First-principles data

With PET-OMAD-S (machine-learned potential), we obtain for YScAl2As4 (R-3m) a bulk modulus of 86 GPa.

Calculations on thortveitite-type indium disilicate with mBJ (remark: doubtful) yield a hole mass (harmonic mean over directions) of 2.721 m_e.